{"compound": "the third transition state in the aqueous cleavage of the In-P bond of In(OH)2(H2O)-PH2 (a cluster model of InP) by H2SO4", "system": "3 further explicit waters, etchant at 1 mol/L, its parts already together, a path on which the metal first binds the new group; at this point: In-P breaks", "method": "ωB97M-V/SMD//B3LYP-D4", "Wiberg bond order between the central In and the leaving P": 0.11, "partial charge on the central In from IAO population analysis [e]": 1.60, "intrinsic atomic orbital (IAO) charge of the departing phosphorus [e]": 0.08}
{"compound": "intermediate in the aqueous oxidation of the In-P bond of In(OH)2(H2O)-PH2 (a cluster model of InP) by Cl2", "system": "3 further explicit waters, etchant at 1 mol/L, multistep oxidation; at this point: with the bond whole and no new group other than water on the metal after the oxidant has split", "method": "ωB97M-V/SMD//B3LYP-D4", "Wiberg bond order between the central In and the leaving P": 0.39, "partial charge on the central In from IAO population analysis [e]": 1.47, "intrinsic atomic orbital (IAO) charge of the departing phosphorus [e]": 0.42}
{"compound": "the first transition state in the aqueous cleavage of the In-P bond of In(OH)2(H2O)-PH2 (a cluster model of InP) by HF2⁻", "system": "3 further explicit waters, etchant at 1 mol/L, a path on which the metal first binds the new group; at this point: In-F forms", "method": "ωB97M-V/SMD//B3LYP-D4", "Wiberg bond order between the central In and the leaving P": 0.94, "partial charge on the central In from IAO population analysis [e]": 1.36, "intrinsic atomic orbital (IAO) charge of the departing phosphorus [e]": -0.24, "WBI of the forming In–F bond": 0.13}
{"compound": "second intermediate in In–P bond cleavage of InCl2(H2O)-PH2 (InP cluster model) by HF in water", "system": "3 further explicit waters, etchant at 1 mol/L, a path on which the metal first binds the new group; at this point: with the bond whole and a new group other than water on the metal", "method": "ωB97M-V/SMD//B3LYP-D4", "Wiberg bond order between the central In and the leaving P": 0.48, "partial charge on the central In from IAO population analysis [e]": 1.24, "intrinsic atomic orbital (IAO) charge of the departing phosphorus [e]": 0.21, "new-bond In–F Wiberg index": 0.38}
{"compound": "the first transition state in the aqueous cleavage of the In-P bond of In(OH)2(H2O)-PH2 (a cluster model of InP) by H2SO4", "system": "3 further explicit waters, etchant at 1 mol/L, its parts already together, a path on which the metal first binds the new group; at this point: In-O forms", "method": "ωB97M-V/SMD//B3LYP-D4", "Wiberg bond order between the central In and the leaving P": 0.94, "partial charge on the central In from IAO population analysis [e]": 1.36, "intrinsic atomic orbital (IAO) charge of the departing phosphorus [e]": -0.24, "WBI of the forming In–O bond": 0.09}
{"compound": "the fourth transition state in the aqueous oxidation of the In-P bond of In(OH)2(H2O)-PH2 (a cluster model of InP) by H2O2 with H3O⁺", "system": "3 further explicit waters, etchant at 1 mol/L, its parts already together, multistep oxidation; at this point: In-P breaks", "method": "ωB97M-V/SMD//B3LYP-D4", "Wiberg bond order between the central In and the leaving P": 0.22, "partial charge on the central In from IAO population analysis [e]": 1.56, "intrinsic atomic orbital (IAO) charge of the departing phosphorus [e]": 0.59}
{"compound": "intermediate in the aqueous oxidation of the In-P bond of InCl2(H2O)-PH2 (a cluster model of InP) by Br2", "system": "3 further explicit waters, etchant at 1 mol/L, multistep oxidation; at this point: with the bond whole and no new group other than water on the metal after the oxidant has split", "method": "ωB97M-V/SMD//B3LYP-D4", "Wiberg bond order between the central In and the leaving P": 0.43, "partial charge on the central In from IAO population analysis [e]": 1.20, "intrinsic atomic orbital (IAO) charge of the departing phosphorus [e]": 0.35}
{"compound": "the second transition state in the aqueous cleavage of the In-P bond of InCl2(H2O)-PH2 (a cluster model of InP) by water", "system": "3 further explicit waters, in pure water, hydrolysis; at this point: In-P breaks", "method": "ωB97M-V/SMD//B3LYP-D4", "Wiberg bond order between the central In and the leaving P": 0.12, "partial charge on the central In from IAO population analysis [e]": 1.29, "intrinsic atomic orbital (IAO) charge of the departing phosphorus [e]": 0.08}
{"compound": "first transition state in the aqueous cleavage of the In-P bond of In(OH)2(H2O)-PH2 (a cluster model of InP) by acid hydrolysis with H3O⁺", "system": "3 further explicit waters, etchant at 1 mol/L, hydrolysis; at this point: H transfer", "method": "ωB97M-V/SMD//B3LYP-D4", "Wiberg bond order between the central In and the leaving P": 0.74, "partial charge on the central In from IAO population analysis [e]": 1.48, "intrinsic atomic orbital (IAO) charge of the departing phosphorus [e]": 0.01}
{"compound": "the first intermediate in the aqueous cleavage of the In-P bond of In(OH)2(H2O)-PH2 (a cluster model of InP) by acetic acid", "system": "3 further explicit waters, etchant at 1 mol/L, a path on which the metal first binds the new group; at this point: with the bond whole and a new group other than water on the metal", "method": "ωB97M-V/SMD//B3LYP-D4", "Wiberg bond order between the central In and the leaving P": 0.94, "partial charge on the central In from IAO population analysis [e]": 1.32, "intrinsic atomic orbital (IAO) charge of the departing phosphorus [e]": -0.24}
{"compound": "TS2 structure on the In–P cleavage pathway of In(OH)2(H2O)-PH2 (a molecular model of InP) reacting with H2SO4 in water", "system": "3 further explicit waters, etchant at 1 mol/L, its parts already together, a path on which the metal first binds the new group; at this point: 2 H transfers", "method": "ωB97M-V/SMD//B3LYP-D4", "Wiberg bond order between the central In and the leaving P": 0.69, "partial charge on the central In from IAO population analysis [e]": 1.40, "intrinsic atomic orbital (IAO) charge of the departing phosphorus [e]": -0.10}
{"compound": "the transition state in the aqueous cleavage of the In-P bond of In(OH)2(H2O)-PH2 (a cluster model of InP) by water", "system": "no further explicit waters, etchant at 1 mol/L, hydrolysis; at this point: In-O forms, In-P breaks and H transfer", "method": "ωB97M-V/SMD//B3LYP-D4", "Wiberg bond order between the central In and the leaving P": 0.20, "partial charge on the central In from IAO population analysis [e]": 1.60, "intrinsic atomic orbital (IAO) charge of the departing phosphorus [e]": -0.34, "WBI of the forming In–O bond": 0.27}
{"compound": "the second intermediate in the aqueous oxidation of the In-P bond of InCl2(H2O)-PH2 (a cluster model of InP) by H2O2", "system": "3 further explicit waters, etchant at 1 mol/L, multistep oxidation; at this point: with the bond whole and a new group other than water on the metal", "method": "ωB97M-V/SMD//B3LYP-D4", "Wiberg bond order between the central In and the leaving P": 0.47, "partial charge on the central In from IAO population analysis [e]": 1.19, "intrinsic atomic orbital (IAO) charge of the departing phosphorus [e]": 0.21}
{"compound": "intermediate in the aqueous cleavage of the In-P bond of In(OH)2(H2O)-PH2 (a cluster model of InP) by water", "system": "4 further explicit waters, in pure water, hydrolysis; at this point: with the bond whole and no new group other than water on the metal", "method": "ωB97M-V/SMD//B3LYP-D4", "Wiberg bond order between the central In and the leaving P": 0.43, "partial charge on the central In from IAO population analysis [e]": 1.48, "intrinsic atomic orbital (IAO) charge of the departing phosphorus [e]": 0.19}
{"compound": "fourth transition state in the aqueous oxidation of the In-P bond of In(OH)2(H2O)-PH2 (a cluster model of InP) by H2O2", "system": "3 further explicit waters, etchant at 1 mol/L, multistep oxidation; at this point: In-O forms", "method": "ωB97M-V/SMD//B3LYP-D4", "Wiberg bond order between the central In and the leaving P": 0.73, "partial charge on the central In from IAO population analysis [e]": 1.36, "intrinsic atomic orbital (IAO) charge of the departing phosphorus [e]": 0.90, "WBI of the forming In–O bond": 0.08}
{"compound": "third transition state for In–P bond cleavage in In(OH)2(H2O)-PH2 (InP cluster model) by HCl in water", "system": "3 further explicit waters, etchant at 1 mol/L, its parts already together, a path on which the metal first binds the new group; at this point: In-P breaks", "method": "ωB97M-V/SMD//B3LYP-D4", "Wiberg bond order between the central In and the leaving P": 0.10, "partial charge on the central In from IAO population analysis [e]": 1.43, "intrinsic atomic orbital (IAO) charge of the departing phosphorus [e]": 0.07}
{"compound": "the first intermediate in the aqueous cleavage of the In-P bond of In(OH)2(H2O)-PH2 (a cluster model of InP) by H2SO4", "system": "3 further explicit waters, etchant at 1 mol/L, its parts already together, a path on which the metal first binds the new group; at this point: with the bond whole and a new group other than water on the metal", "method": "ωB97M-V/SMD//B3LYP-D4", "Wiberg bond order between the central In and the leaving P": 0.97, "partial charge on the central In from IAO population analysis [e]": 1.34, "intrinsic atomic orbital (IAO) charge of the departing phosphorus [e]": -0.22}